Simulation summary

## Al(TeO$_{3}$)F [P2$_{1}$/c, no. 14]
r²SCAN results
ΔH$_{f}$: -2.34 eV atom⁻¹

## G-phase Mn$_{6}$Ni$_{16}$Si$_{7}$
r²SCAN results
ΔH$_{f}$: -0.52 eV atom⁻¹